Simulation summary

Task: estimate the LDA result for α-tungsten monoboride.
Answer: shear modulus 223 GPa and Young's modulus 558 GPa
When WB (β, orthorhombic Bf CrB-type, Cmcm) is measured, the Young's modulus is 608 GPa.

Task: estimate the r²SCAN+rVV10 result for Cu2ZnGeTe2Se2 in C2.
Answer: shear modulus 28 GPa and Young's modulus 73 GPa

Task: estimate the r²SCAN+rVV10 result for Zn2InPN4 in Pmn21.
Answer: shear modulus 88 GPa and Young's modulus 228 GPa

Q: What does r2SCAN give for Sc3Co3Al in Cmcm?
A: The shear modulus is 39 GPa and the Young's modulus is 104 GPa.

Task: estimate the r2SCAN result for Sr(OH)I in Pnma.
Answer: shear modulus 13 GPa and Young's modulus 33 GPa

Q: What does r²SCAN+rVV10 give for SnTe5 in C2?
A: The shear modulus is 9 GPa and the Young's modulus is 24 GPa.

Task: estimate the r²SCAN+rVV10 result for HfTi4Te10 in P-3m1.
Answer: shear modulus 21 GPa and Young's modulus 51 GPa

Task: estimate the r2SCAN result for Ta2Fe3Be in R-3m.
Answer: shear modulus 109 GPa and Young's modulus 277 GPa